When As on N's site in beta-Si3N4 (P63/m) (on the 6h site with 3 Si neighbours at a mean 1.74 Å) is calculated with r2SCAN (remark: this charge state isn't settled), the arsenic Bader net charge at a total defect charge of -4 is -1.37 e.